## rhombohedral ordered Sn$_{0.5}$Si$_{0.5}$C(11-20) (R3m, #160), 6.6 Å film
DFT (PBEsol) results
nearest-neighbor distance averaged over all atoms: 1.902 Å
slab thickness between the outermost nuclei: 5.424 Å
shortest interatomic distance: 1.809 Å

## trigonal AuCuSb$_{2}$(10-10) (P-3m1, #164), 14.9 Å film
DFT (PBEsol) results
nearest-neighbor distance averaged over all atoms: 2.641 Å
slab thickness between the outermost nuclei: 13.38 Å
shortest interatomic distance: 2.595 Å

## ilmenite-type lithium tantalate(0001), 19.3 Å film
DFT (PBE) results
nearest-neighbor distance averaged over all atoms: 1.956 Å
slab thickness between the outermost nuclei: 17.50 Å
shortest interatomic distance: 1.915 Å

## trigonal GaAlNP(11-20) (P3m1, #156), 5.2 Å film
DFT (PBEsol) results
nearest-neighbor distance averaged over all atoms: 1.984 Å
slab thickness between the outermost nuclei: 4.334 Å
shortest interatomic distance: 1.824 Å

## wurtzite boron nitride(10-10), 6.6 Å film
DFT (PBE) results
nearest-neighbor distance averaged over all atoms: 1.424 Å
slab thickness between the outermost nuclei: 7.928 Å
shortest interatomic distance: 1.424 Å

## PdAu (R-3m), (11-20) surface, 8.6 Å film
DFT (PBE) results
nearest-neighbor distance averaged over all atoms: 2.788 Å
slab thickness between the outermost nuclei: 7.121 Å
shortest interatomic distance: 2.750 Å

## rhombohedral WMoN(11-20) (R3m, #160), 5.7 Å film
DFT (PBEsol) results
nearest-neighbor distance averaged over all atoms: 2.009 Å
slab thickness between the outermost nuclei: 4.409 Å
shortest interatomic distance: 1.952 Å

## orthorhombic Na$_{3}$AlGeSe(010) (Ima2, #46), 13.8 Å film
DFT (PBEsol) results
nearest-neighbor distance averaged over all atoms: 2.754 Å
slab thickness between the outermost nuclei: 12.02 Å
shortest interatomic distance: 2.511 Å

## orthorhombic Ta$_{3}$CN$_{2}$(010) (Amm2, #38), 9.2 Å film
DFT (PBE) results
nearest-neighbor distance averaged over all atoms: 2.057 Å
slab thickness between the outermost nuclei: 8.266 Å
shortest interatomic distance: 1.984 Å

## rocksalt hafnium nitride(001) (Fm-3m, #225), 11.3 Å film
DFT (PBE) results
nearest-neighbor distance averaged over all atoms: 2.232 Å
slab thickness between the outermost nuclei: 9.262 Å
shortest interatomic distance: 2.167 Å

## hcp silver(0001) (P6$_{3}$/mmc, #194), 4.7 Å film
r2SCAN meta-GGA results
nearest-neighbor distance averaged over all atoms: 2.904 Å
slab thickness between the outermost nuclei: 2.395 Å
shortest interatomic distance: 2.904 Å

## orthorhombic tantalum pentoxide(010) (Cmmm, #65), 6.5 Å film
DFT (PBEsol) results
nearest-neighbor distance averaged over all atoms: 1.926 Å
slab thickness between the outermost nuclei: 4.517 Å
shortest interatomic distance: 1.879 Å

## cubic zinc oxide(110) (F-43m, #216), 4.9 Å film
DFT (PBE) results
nearest-neighbor distance averaged over all atoms: 1.911 Å
slab thickness between the outermost nuclei: 3.278 Å
shortest interatomic distance: 1.872 Å

## orthorhombic ordered GaP$_{0.5}$As$_{0.5}$(100) (Pmn2$_{1}$, #31), 7.9 Å film
DFT (PBE) results
nearest-neighbor distance averaged over all atoms: 2.376 Å
slab thickness between the outermost nuclei: 6.553 Å
shortest interatomic distance: 2.324 Å

## rutile titanium dioxide(100) (P4$_{2}$/mnm, #136), 11.5 Å film
DFT (PBEsol) results
nearest-neighbor distance averaged over all atoms: 1.879 Å
slab thickness between the outermost nuclei: 11.11 Å
shortest interatomic distance: 1.840 Å

## tetragonal tungsten digermanide(100) (I4/mmm, #139), 8.3 Å film
r2SCAN meta-GGA results
nearest-neighbor distance averaged over all atoms: 2.630 Å
slab thickness between the outermost nuclei: 6.753 Å
shortest interatomic distance: 2.547 Å